PBEsol gives BaZnOTe (space group P63mc) an elastic Debye temperature of 228.9 K.
PBEsol predicts that Ag2ZnSiSTe3 (space group Cm) has an elastic Debye temperature of 195.5 K.